Simulation summary

crystal & system & method & remark & distance from adsorbate F to the bonded surface Hf atom [angstrom] & perpendicular height above the outermost heavy atom of the adsorbate-free substrate [angstrom] \\
\hline
hydroxylated monoclinic HfO2(001), with 7.6 bridging OH per nm² & F atom (bonded to Hf of the surface) of reacted HF (split into F (on Hf) and H (on O)), coverage 0.95 per nm² & r2SCAN+rVV10 & other products may be lower & 1.99 & 0.7 \\